First-principles data

crystal & symmetry & case & method & remark & result & expt. \\
\hline
ordered Nb$_{0.5}$Ta$_{0.5}$C & P4/mmm, tetragonal & - & DFT (PBE) & without LO-TO splitting & highest Γ-point phonon frequency 593 cm⁻¹ & - \\
Ga$_{7}$AlP$_{3}$As$_{5}$ & Pm, monoclinic & under biaxial strain of +2% in the (001) plane, other dimensions fixed & DFT (PBEsol) & - & theoretical E$_{g}$ 0.62 eV & - \\
TaNb4C5 & R-3m & - & DFT (PBEsol) & doubtful: it includes the strain energy of another functional's geometry & heat of formation -0.64 eV atom⁻¹ & - \\
A-type Y$_{2}$O$_{3}$ & - & +2% (10$\bar{1}$0) biaxial strain & GW (G0W0 from PBE) & - & theoretical min. direct gap 5.908 eV & unstrained Y2O3 (Ia-3): band gap 5.6 eV (approximate value) \\